formula	space group	case	theory	remark	result
Cu (copper)	Fm-3m	cleavage fracture on a (100) plane decorated with Mn_Cu substitutional defects, 1 Mn per 4 primitive in-plane unit cells (planar density 3.92 × 10¹⁴ cm⁻²), electrically neutral cell, fracture plane between layers initially 1.79 Å apart	r²SCAN	-	rigid separation energy (at a rigid opening of 0.25 Å) 0.245 J/m²; rigid separation energy (at a rigid opening of 0.45 Å) 0.649 J/m²; rigid separation energy (at a rigid opening of 0.58 Å) 0.945 J/m²; rigid separation energy (at a rigid opening of 0.65 Å) 1.106 J/m²; rigid separation energy (at a rigid opening of 0.9 Å) 1.653 J/m²; rigid separation energy (at a rigid opening of 1.4 Å) 2.480 J/m²
MoC (molybdenum monocarbide)	P-6m2	decohesion between adjacent (0001) planes, WC-type lattice, fracture surfaces ending in Mo and C respectively, their top layers 1.41 Å apart in the bulk	r²SCAN	-	rigid separation energy (at a rigid opening of 1.05 Å) 7.372 J/m²; rigid separation energy (at a rigid opening of 1.4 Å) 9.198 J/m²; rigid separation energy (at a rigid opening of 1.9 Å) 10.566 J/m²; rigid separation energy (at a rigid opening of 2.6 Å) 11.280 J/m²; rigid separation energy (at a rigid opening of 3.6 Å) 11.542 J/m²; rigid separation energy (rigidly separated, far apart) 11.637 J/m²
PbTe (lead telluride)	Fm-3m	decohesion between adjacent (111) planes, cleaved between atomic layers 1.89 Å apart, one surface Te-terminated and the other Pb-terminated	r²SCAN	may depend on the slab's thickness	rigid separation energy (rigidly separated, far apart) 2.121 J/m²
Co (cobalt)	P6₃/mmc	cleavage fracture on a (0001) plane decorated with Ta_Co substitutional defects, 1 Ta per 4 primitive in-plane unit cells (planar density 4.78 × 10¹⁴ cm⁻²), electrically neutral cell, fracture plane between layers initially 1.98 Å apart	PBEsol	-	rigid separation energy (at a rigid opening of 2.2 Å) 4.821 J/m²; rigid separation energy (rigidly separated, far apart) 5.216 J/m²
BN (boron nitride)	F-43m	decohesion between adjacent (100) planes, cleaved between atomic layers 0.90 Å apart, one surface B-terminated and the other N-terminated	r²SCAN	-	rigid separation energy (at a rigid opening of 0.15 Å) 0.684 J/m²; rigid separation energy (at a rigid opening of 0.3 Å) 2.458 J/m²; rigid separation energy (at a rigid opening of 0.45 Å) 4.915 J/m²; rigid separation energy (at a rigid opening of 0.55 Å) 6.752 J/m²; rigid separation energy (at a rigid opening of 0.6 Å) 7.690 J/m²; rigid separation energy (at a rigid opening of 0.8 Å) 10.944 J/m²
MoSi2	I4/mmm	cleavage through a sheet of C on Si sites in the (001) plane, C11b structure, 2.44 C per nm² or 1 per 4 primitive cells of the plane, neutral cell, cut between atomic planes 1.33 Å apart, with Si outermost on both sides	r²SCAN	-	rigid separation energy (at a rigid opening of 0.25 Å) 0.360 J/m²; rigid separation energy (at a rigid opening of 0.45 Å) 0.921 J/m²; rigid separation energy (at a rigid opening of 0.56 Å) 1.260 J/m²; rigid separation energy (at a rigid opening of 0.65 Å) 1.538 J/m²; rigid separation energy (at a rigid opening of 0.9 Å) 2.267 J/m²; rigid separation energy (at a rigid opening of 1.4 Å) 3.335 J/m²
SiC (silicon carbide)	P6₃mc	decohesion at a (0001) layer of interstitial hydrogen atoms, 4H polytype, θ = 6.1 H/nm² (1 per 2 primitive cells of the plane), uncharged cell, 1.89 Å interplanar spacing at the cut, one half Si-terminated and the other C-terminated	r²SCAN	-	rigid separation energy (at a rigid opening of 2.2 Å) 3.171 J/m²
CaF2	Fm-3m	cleavage on the (100) plane, fluorite-type structure, a cut that shares one atomic plane's atoms between the two sides, with F outermost on both sides	r²SCAN	this cut was chosen for its relaxed work, and a flat one may break fewer bonds	rigid separation energy (at a rigid opening of 1.4 Å) 2.008 J/m²; rigid separation energy (at a rigid opening of 1.9 Å) 2.370 J/m²; rigid separation energy (at a rigid opening of 2.6 Å) 2.599 J/m²; rigid separation energy (at a rigid opening of 3.6 Å) 2.700 J/m²; rigid separation energy (rigidly separated, far apart) 2.727 J/m²
Cu3Sn	Pmmn	cleavage on the (001) plane, D0a structure, axes b < c < a, cut between atomic planes 1.51 Å apart, with Sn outermost on both sides	r²SCAN	-	rigid separation energy (at a rigid opening of 1.05 Å) 1.002 J/m²; rigid separation energy (at a rigid opening of 1.4 Å) 1.270 J/m²; rigid separation energy (at a rigid opening of 1.9 Å) 1.476 J/m²; rigid separation energy (at a rigid opening of 2.6 Å) 1.664 J/m²; rigid separation energy (at a rigid opening of 3.6 Å) 1.760 J/m²; rigid separation energy (rigidly separated, far apart) 1.788 J/m²
TiSi (titanium monosilicide)	Pnma	decohesion between adjacent (101) planes, FeB structure type (axes b < c < a), 0.38 Å gap between the cut planes, Ti termination on both surfaces	r²SCAN	r2SCAN probably overstates the clean faces' magnetism	rigid separation energy (at a rigid opening of 1.4 Å) 3.499 J/m²; rigid separation energy (at a rigid opening of 1.9 Å) 4.182 J/m²; rigid separation energy (at a rigid opening of 2.6 Å) 4.663 J/m²; rigid separation energy (at a rigid opening of 3.6 Å) 4.979 J/m²; rigid separation energy (rigidly separated, far apart) 5.170 J/m²
TaN (tantalum nitride)	P-6m2	cleavage fracture on a (10-10) plane decorated with Cr_Ta substitutional defects, WC-type, Cr at 2.95 atoms/nm² (1 per 4 primitive cells of the plane), neutral cell, cleavage between planes 1.70 Å apart, N outermost on one fracture face and Ta on the other	r²SCAN	r2SCAN probably overstates the clean faces' magnetism	rigid separation energy (at a rigid opening of 2.2 Å) 5.455 J/m²; rigid separation energy (rigidly separated, far apart) 5.805 J/m²
AlSb (aluminum antimonide)	F-43m	decohesion between adjacent (110) planes, cleaved between atomic layers 2.18 Å apart, each surface terminated by both Al and Sb	r²SCAN	-	rigid separation energy (at a rigid opening of 0.15 Å) 0.048 J/m²; rigid separation energy (at a rigid opening of 0.3 Å) 0.167 J/m²; rigid separation energy (at a rigid opening of 0.45 Å) 0.330 J/m²; rigid separation energy (at a rigid opening of 0.6 Å) 0.517 J/m²; rigid separation energy (at a rigid opening of 0.7 Å) 0.646 J/m²; rigid separation energy (at a rigid opening of 0.8 Å) 0.776 J/m²
Sb	R-3m	cleavage on the (0001) plane, A7 structure, cut between atomic planes 2.37 Å apart	r²SCAN	-	rigid separation energy (at a rigid opening of 0.15 Å) 0.008 J/m²; rigid separation energy (at a rigid opening of 0.3 Å) 0.025 J/m²; rigid separation energy (at a rigid opening of 0.45 Å) 0.048 J/m²; rigid separation energy (at a rigid opening of 0.6 Å) 0.071 J/m²; rigid separation energy (at a rigid opening of 0.73 Å) 0.091 J/m²; rigid separation energy (at a rigid opening of 0.8 Å) 0.101 J/m²
Ru (ruthenium)	P6₃/mmc	cleavage fracture on a (0001) plane decorated with Pd_Ru substitutional defects, 1 Pd per 4 primitive in-plane unit cells (planar density 3.95 × 10¹⁴ cm⁻²), electrically neutral cell, fracture plane between layers initially 2.13 Å apart	r²SCAN	-	rigid separation energy (at a rigid opening of 2.2 Å) 4.867 J/m²; rigid separation energy (rigidly separated, far apart) 5.310 J/m²
Rh	Fm-3m	cleavage through a sheet of Zn on Rh sites in the (111) plane, 4.0 Zn per nm² or 1 per 4 primitive cells of the plane, neutral cell, cut between atomic planes 2.19 Å apart	r²SCAN	r2SCAN probably overstates the clean faces' magnetism	rigid separation energy (at a rigid opening of 0.25 Å) 0.414 J/m²; rigid separation energy (at a rigid opening of 0.45 Å) 1.032 J/m²; rigid separation energy (at a rigid opening of 0.65 Å) 1.674 J/m²; rigid separation energy (at a rigid opening of 0.9 Å) 2.380 J/m²; rigid separation energy (at a rigid opening of 1.4 Å) 3.363 J/m²; rigid separation energy (at a rigid opening of 2.2 Å) 4.061 J/m²